DFT results

Formula, Space group, System, Theory, "Distance from the Al atom to its nearest neighbour, O (charge +2) [Å]", Displacement of the Al atom from the lattice site (charge +2) [Å], "Distance from the Al atom to its nearest neighbour, O (charge 0) [Å]", Displacement of the Al atom from the lattice site (charge 0) [Å], "Distance from the Al atom to its nearest neighbour, O (charge -1) [Å]", Displacement of the Al atom from the lattice site (charge -1) [Å]
hexagonal La2O3, P-3m1, Al on La's site, r2SCAN, 1.76, 0.62, 1.79, 0.86, 1.78, 0.85